Computed values

a (010)-oriented As2Ni3Sb2 surface (space group No. 14) (slab thickness = 12.7 Å) was studied in r²SCAN+rVV10, where its vacuum work function equals 4.86 eV.
Within DFT-HSE06, Pb substituting for Sb in Sb2Te3 (space group Fdd2) (1 in 12) (remark: doubtful: it includes the strain energy of another functional's geometry) is found to have a substitution energy of -0.45 eV.
SnTe4Y4 (space group No. 12) was studied in r²SCAN+SOC, where its N(E) within ~0.2 eV of E_F equals 0.079 states/eV per atom.
Within DFT-HSE06, a neutral interstitial O atom (O_i) in GaIn2N3 (space group No. 9) (36-atom cell, μ_i = μ_i(pure element)) (remark: doubtful: it includes the strain energy of another functional's geometry) is found to have a defect formation energy of 1.04 eV.
In7P2As3Sb2 (space group Cm) was studied in r²SCANh, where its computed largest gap near E_F equals 0.228 eV and its computed ε(lowest unoccupied) − ε(highest occupied) equals 0.228 eV.
The (010) surface of Ba3LaO4 (space group C2/m) (9.4 Å film) was studied in HISS, where its vacuum work function equals 2.55 eV.
Within DFT-HSE06, a (110)-oriented AlMo4Nb5 surface (space group No. 123) (slab thickness = 6.9 Å) is found to have a computed VBM–CBM gap of 0.00 eV.
In substituting for V in VRh3 (space group Pm-3m) (1 in 8) was studied in DFT-r2SCAN, where its N(E) within ~0.4 eV of E_F equals 0.713 states/eV per atom.